Simulation summary

r2SCAN predicts that Sr2HfPbO6 (I4/m) has a ρ_calc of 7.710 g/cm3, an average nearest-neighbor distance of 2.180 angstrom, an a-axis length of 5.799 angstrom, a unit-cell parameter c of 8.416 angstrom and an average distance from the Pb site to its 6 nearest neighbors of 2.156 angstrom.
PBEsol predicts that ordered PtSb0.5As0.5 (P-6m2) (-1% (0001) biaxial strain) has an avg. in-plane stress (+ = tension) of -1.995 GPa.
GW (G0W0 from PBE) gives ordered Ga0.75Al0.25P (P3m1) (remark: doubtful: the step to a band edge, which was taken from another method's bands, may not hold here) a calculated bandgap of 2.07 eV.
AM05 gives BaPbZr2O6 (Amm2) (+3% (001) biaxial strain) (remark: doubtful) a harmonic mean of the directional hole effective masses of 1.429 m_e.
r2SCAN predicts that ordered AlSb0.5As0.5 (P-4m2) has a single-crystal elastic constant C13 of 46.90 GPa, a single-crystal elastic constant C33 of 99.48 GPa, a single-crystal elastic constant C44 of 47.93 GPa, a Hill-averaged Poisson ratio of 0.255, an empirical Vickers hardness estimate of 5.713 GPa and a polycrystalline longitudinal sound velocity of 5.367 km s⁻¹.
HSE03 gives ZrGeO4 (P4/nbm) a calculated lowest direct band-gap energy E_dir of 5.138 eV.
PET-OMat-S (machine-learned potential) predicts that In6P5As (P3m1) has a lowest zone-centre optic mode frequency (negative when imaginary) of 31.78 1/cm.
r2SCAN+rVV10 predicts that Al4PAsSb2 (Cm) (remark: doubtful: it includes the strain energy of another functional's geometry) has a formation energy from the elements of -0.40 eV per atom.